Computed values

compound, symmetry, case, method, remark, result
zircon-type HfSiO₄, No. 141, "phosphorus diffusing interstitially, 5+ charge state", HSE, "r2SCAN's barrier changed by -0.31 eV from the smaller supercell to the larger, so it may not be converged in the cell's size; In r2SCAN a form with the displaced host atom further from the guest, or the host further rearranged, lies up to 0.6 eV below the lowest compact form", migration energy barrier along the [0 0 1] direction 1.42 eV
bixbyite Y₂O₃, -, "titanium diffusing interstitially, 2+ charge state, unpaired electrons: 2", HSE, this method missed its lab check, 3D migration barrier 2.07 eV